First-principles data

We ran CHGNet 0.3.0 (machine-learned potential) on AgCuAl (space group P3m1) (applied [1-100]–[11-20] shear of +2.25%) and found that its strain energy per atom is 0.597 meV per atom and its τ_shear is 0.542 GPa.
When ordered InP0.5As0.5 (space group P3m1) (+3% (0001) biaxial strain) is calculated with PET-OMat-S+D3(BJ) (machine-learned potential), the strain energy per atom is 17.70 meV per atom and the ⟨σ_∥⟩ (tension positive) is 3.343 GPa.
When Al2NP (space group P3m1) (-0.75% biaxial strain in the (0001) plane) is calculated with PBEsol, the strain energy per atom is 1.145 meV per atom and the ⟨σ_∥⟩ (tension positive) is -1.591 GPa.
We ran MACE-MPA-0 (machine-learned potential) on Ruddlesden–Popper Sr2FeO3F (+1% (001) biaxial strain, out-of-plane dimension fixed) and found that its strain energy per atom is 1.998 meV per atom and its ⟨σ_∥⟩ (tension positive) is 2.136 GPa.
We ran PBE on Ca2Au2Pb (space group P4/mbm) (ε = +2% along [110], all other strain components zero) (remark: doubtful) and found that its strain energy per atom is 2.950 meV per atom.
When ordered Ge0.3Si0.7 (space group R3m) (+2% (0001) biaxial strain, out-of-plane dimension fixed) is calculated with PET-OMAD-S (machine-learned potential), the strain energy per atom is 9.938 meV per atom and the ⟨σ_∥⟩ (tension positive) is 3.671 GPa.
When TiNi2AuZn2 (space group P4mm) (-0.8% (100) biaxial strain) is calculated with PBE (remark: doubtful), the strain energy per atom is 0.545 meV per atom.
When Ca2LaCP (space group P4mm) (+1.5% (001) biaxial strain, out-of-plane dimension fixed) is calculated with r2SCAN, the strain energy per atom is 4.023 meV per atom and the ⟨σ_∥⟩ (tension positive) is 1.710 GPa.
We ran MACE-MPA-0 (machine-learned potential) on Fe5Co3 (space group C2/m) (-1.2% (001) biaxial strain) and found that its strain energy per atom is 3.788 meV per atom and its ⟨σ_∥⟩ (tension positive) is -4.373 GPa.
When NiAgCu4Al2 (space group R3m) (+1.6% uniaxial strain along [11-20]) is calculated with PET-OMat-S (machine-learned potential), the strain energy per atom is 0.625 meV per atom and the stress along the uniaxial loading direction (positive for tension) is 1.067 GPa.
When Ti5Nb2N7 (space group C2/m) (+2.25% biaxial strain in the (010) plane) is calculated with PET-OMat-S (machine-learned potential), the strain energy per atom is 15.22 meV per atom and the ⟨σ_∥⟩ (tension positive) is 10.41 GPa.
We ran LDA on ordered AlP0.5As0.5 (space group P3m1) (+3.6% (0001) biaxial strain) and found that its strain energy per atom is 29.28 meV per atom and its ⟨σ_∥⟩ (tension positive) is 5.840 GPa.
We ran rVV10 on AlB3N4 (space group C2/m) (+0.5% biaxial strain in the (001) plane) and found that its strain energy per atom is 0.723 meV per atom and its ⟨σ_∥⟩ (tension positive) is 2.396 GPa.
We ran GFN1-xTB (tight binding) on wurtzite silicon carbide (-2% [1-100] uniaxial strain) and found that its strain energy per atom is 5.065 meV per atom and its stress along the uniaxial loading direction (positive for tension) is -7.165 GPa.
When nickel disilicide (NiSi2) (space group Fm-3m) (-0.75% [110] uniaxial strain) is calculated with MACE-MPA-0 (machine-learned potential), the strain energy per atom is 0.338 meV per atom and the stress along the uniaxial loading direction (positive for tension) is -1.066 GPa.
We ran PBE on Zn5SSe2Te2 (space group R3m) (+2.4% uniaxial strain along [11-20]) and found that its strain energy per atom is 2.767 meV per atom and its stress along the uniaxial loading direction (positive for tension) is 1.526 GPa.
When Ga3AlO6 (space group Cm) (+1.5% biaxial strain in the (001) plane) is calculated with GFN1-xTB (tight binding), the strain energy per atom is 3.943 meV per atom and the ⟨σ_∥⟩ (tension positive) is 3.715 GPa.
We ran PBE on a freestanding sheet of SnP2S6 (biaxial in-plane strain ε = +2%) and found that its strain energy per atom is 3.758 meV per atom and its average in-plane stress (tensile positive) is 0.895 N/m.
We ran PET-MAD-S 1.6 (machine-learned potential) on Mg6CdZnO8 (space group P2/m) (+0.5% biaxial strain in the (010) plane) and found that its strain energy per atom is 0.575 meV per atom and its ⟨σ_∥⟩ (tension positive) is 1.793 GPa.
When Ge2Sb2Se2Te3 (space group Cm) (-1.5% (100) biaxial strain) is calculated with SevenNet-l3i5 (machine-learned potential), the strain energy per atom is 3.558 meV per atom and the ⟨σ_∥⟩ (tension positive) is -1.303 GPa.
When ordered Ge0.5Si2.5N4 (space group Pm) (-0.8% (010) biaxial strain) is calculated with LDA, the strain energy per atom is 2.396 meV per atom and the ⟨σ_∥⟩ (tension positive) is -4.397 GPa.
We ran PBEsol on MgCd2CoO4 (space group Cm) (ε = -4.5% along [001], all other strain components zero) (remark: doubtful) and found that its strain energy per atom is 14.24 meV per atom.
When InGa3As2Sb2 (space group P3m1) (+2.4% biaxial strain in the (0001) plane, other dimensions held) is calculated with PW91, the strain energy per atom is 11.02 meV per atom and the ⟨σ_∥⟩ (tension positive) is 2.460 GPa.
We ran PBEsol+D3(BJ)+U on ordered Zn0.5Cd0.5Te (space group P-4m2) (+1.2% (001) biaxial strain) and found that its strain energy per atom is 1.352 meV per atom and its ⟨σ_∥⟩ (tension positive) is 0.599 GPa.
We ran CHGNet 0.3.0 (machine-learned potential) on rock-salt NaBr (space group Fm-3m) (-1.2% biaxial strain in the (001) plane) and found that its strain energy per atom is 0.905 meV per atom and its ⟨σ_∥⟩ (tension positive) is -0.434 GPa.
We ran PET-OMat-S (machine-learned potential) on ordered Hf0.5Ti0.5VO4 (space group Cm) (+1.2% (010) biaxial strain) and found that its strain energy per atom is 3.389 meV per atom and its ⟨σ_∥⟩ (tension positive) is 3.515 GPa.
When Ti2PtPdSi2 (space group Pmn2_1) (+3% (100) biaxial strain) is calculated with r2SCAN, the strain energy per atom is 22.40 meV per atom and the ⟨σ_∥⟩ (tension positive) is 7.888 GPa.
We ran PBEsol on SnSi2O6 (space group C2) (+1.2% biaxial strain in the (100) plane) and found that its strain energy per atom is 0.398 meV per atom and its ⟨σ_∥⟩ (tension positive) is 0.635 GPa.
We ran PET-MAD-S 1.6 (machine-learned potential) on La3Ni4Si4 (space group Immm) (-1% biaxial strain in the (001) plane) and found that its strain energy per atom is 1.590 meV per atom and its ⟨σ_∥⟩ (tension positive) is -1.385 GPa.
We ran Stillinger-Weber (force field) on a freestanding sheet of WSeTe (biaxial in-plane strain ε = +1%) and found that its strain energy per atom is 2.606 meV per atom and its average in-plane stress (tensile positive) is 1.215 N/m.
We ran PET-OMat-S (machine-learned potential) on cubic Ba2BiTaO6 (-2% [001] uniaxial strain) and found that its strain energy per atom is 4.845 meV per atom and its stress along the uniaxial loading direction (positive for tension) is -4.902 GPa.
We ran PET-MAD-S 1.6 (machine-learned potential) on HfZrTiN3 (space group Imm2) (+1.5% (001) biaxial strain, out-of-plane dimension fixed) and found that its strain energy per atom is 8.105 meV per atom and its ⟨σ_∥⟩ (tension positive) is 7.466 GPa.